First-principles data

Within rev-vdW-DF2, the band of the bend of OH bonded to Si (mixed with the bend of CH bonded to two C and Hf; Si-O stretch of O bonded to Hf and Si; the higher in wavenumber of 2 such; one mode per cell) at the reacting site after the step O-H* + Hf(MeCp)2Me(OMe) → O-Hf(MeCp)2(OMe)* + CH4 on α-cristobalite SiO2(101) with 4.9 single silanols per nm² (1.6 nm² cell) (remark: not checked against measurements; the product may have lower forms) is found to have an infrared intensity (per cell, field normal to the surface) of 28 km/mol.